Crystal	Space group	Functional	Result
hexagonal Mg₃Ru₂PdSn₃	P6̄2m, no. 189	DFT (r2SCAN)	interband ε2 (0.5 eV) 53; interband ε2 (0.75 eV) 65; interband ε2 (1 eV) 30; interband ε2 (1.25 eV) 18; interband ε2 (1.5 eV) 18; interband ε2 (2 eV) 14
orthorhombic Ba₃Sr₃Ag₄	Amm2, no. 38	DFT (r2SCAN)	interband ε2 (0.5 eV) 63; interband ε2 (0.75 eV) 47; interband ε2 (1 eV) 36; interband ε2 (1.25 eV) 22; interband ε2 (1.5 eV) 15; interband ε2 (2 eV) 8.0
tetragonal YAu₂Si₂	P4/nmm, no. 129	DFT (r2SCAN)	interband ε2 (3 eV) 15; interband ε2 (5 eV) 8.3
monoclinic C₂H₃K₂O₅P	P2₁/c, no. 14	r²SCAN+rVV10	elastic constant (C44) 15.3 GPa; elastic constant (C55) 13.1 GPa; elastic constant (C66) 12.9 GPa; elastic constant (C15) -3.9 GPa; elastic constant (C25) 2.4 GPa; elastic constant (C35) -3.8 GPa
orthorhombic Ba₂AuSi₃	Fddd, no. 70	DFT (r2SCAN)	states at the Fermi level per eV per atom of its element (Ba 5d) 0.18; states at the Fermi level per eV per atom of its element (Au 5d) 0.030; states at the Fermi level per eV per atom of its element (Si 3p) 0.14
MAX-phase Hf₂SnN	-	DFT (r2SCAN)	volume 17 Å³ per atom
orthorhombic Rh₂Zn₅	Pbam, no. 55	DFT (r2SCAN)	electrons per atom (filled shells, Rh 4d) 8.9; band centre from the Fermi level (filled shells, Rh 4d) -2.70 eV; electrons per atom (filled shells, Zn 3d) 10; band centre from the Fermi level (filled shells, Zn 3d) -7.55 eV
rhombohedral SrRhSi₂	R3̄m, no. 166	DFT (r2SCAN)	states at the Fermi level per eV per atom of its element (Sr 4d) 0.48; states at the Fermi level per eV per atom of its element (Rh 4d) 0.72; states at the Fermi level per eV per atom of its element (Si 3p) 0.50
cubic WFe₄Ir	F4̄3m, no. 216	DFT (r2SCAN)	formation energy 0.0 eV per atom
tetragonal VRh₂Au₂	I4/mmm, no. 139	DFT (r2SCAN)	mean field temperature 318 K; Curie Weiss temperature 318 K
triclinic C₂₀H₁₇NO₂	P1, no. 1	r²SCAN+rVV10	formation energy -0.1 eV per atom
triclinic Li₈Ta₂O₉	P1̄, no. 2	r²SCAN + spin-orbit coupling	valence spin splitting 0.00 meV; valence spin splitting coefficient α 0.00 eV Å; conduction spin splitting 0.00 meV; conduction spin splitting coefficient α 0.00 eV Å